With DFT-PBEsol, we obtain for rhombohedral GeSc$_{2}$Se$_{2}$Te$_{2}$ (R$\bar{3}$m) a lowest optical-branch frequency at the BZ center (negative for an imaginary mode) of 16.67 1/cm.

Calculations on AgCuHgSnSe4 (Ama2) with DFT-r2SCAN yield an E$_{form}$ of -0.26 eV per atom.

Calculations on orthorhombic Zn$_{3}$SeTe$_{2}$ (C222) (+1.5% biaxial strain in (001), no Poisson relaxation) with DFT-HSE06 yield a calculated direct band gap of 1.026 eV, a hole effective mass (harmonic mean over directions) of 0.310 m_e, a strain energy per atom of 3.799 meV/atom and a direction-averaged in-plane stress σ$_{ip}$ (positive for tension) of 1.788 GPa.

With optB88-vdW, we obtain for monoclinic C$_{12}$H$_{12}$S$_{4}$ (P2$_{1}$/c) (P = 2 GPa) a calculated E$_{gap}$ of 1.21 eV.